DFT results

Within PBE+D3(BJ), a free-standing 2D crystal of 1T-tantalum disulfide (1-layer slab) is found to have a mean distance to the nearest neighbour of 2.471 Å, a height between the outermost atoms of 3.087 Å and a lattice constant a of 3.342 Å.